Task: estimate the r²SCAN result for YbBr2 (Pbca).
Answer: calculated minimum vertical gap between the valence and conduction bands 1.07 eV

Q: What does r2SCAN+rVV10 give for rhombohedral NbNi (R-3m) (remark: the magnetic order is undecided)?
A: The largest atom-resolved magnetic moment is 0.55 μB, the magnetic polarization J is 0.10 T, the unsigned degree of spin polarisation at EF is 7 % and the FM stabilisation energy against the most favourable competing order is 0.0 meV per magnetic atom.